Computed values

When Ba3Sn2O7 (I4/mmm, no. 139) is calculated with r²SCAN, the gap slope with pressure is 73.8 meV/GPa, the calculated gap slope with log volume is -9.26 eV, the calculated least direct gap slope with log volume is -9.06 eV and the hydrostatic bulk modulus is 125 GPa.
When Ni5AlSi (P4/mmm) is calculated with r²SCAN, the volume is 11 Å³/atom.
When Ba5SnBi2 (Pnma, no. 62) is calculated with r²SCAN+rVV10, the calculated least direct gap with spin-orbit coupling is 0.44 eV.
When Eu2CmTaO6 (P21/c) is calculated with r²SCAN, the quadrupole coupling size (Ta) is 402 MHz and the highest NQR line (Ta) is 78.8 MHz.
When Gd3Pt2Tl3 (P-62m, no. 189) is calculated with r²SCAN, the states at Fermi level with spin-orbit coupling is 0.51 per eV per atom.
We ran r²SCAN on Hf2Cu2Ga3 (Cmcm, no. 63) and found that its permittivity at 633 nm (ε1) is 5.7 and its permittivity at 633 nm (ε2) is 22.
We ran r²SCAN+U on Fe10O9F11 (P1, no. 1) and found that its formation energy is -2.1 eV/atom.
When AuNbSe2 (P63/mmc, no. 194) is calculated with r²SCAN, the states at Fermi level with spin-orbit coupling is 0.10 per eV per atom.